Calculated properties

Within r2SCAN meta-GGA, Ga<sub>2</sub>SbTe<sub>4</sub> (space group I4/m) is found to have a volume of 32.9 Å³ per atom. Within PET-OMat-S (machine-learned potential), Au<sub>2</sub>CaGeS<sub>4</sub> (space group I222) is found to have a volume of 25.9 Å³ per atom.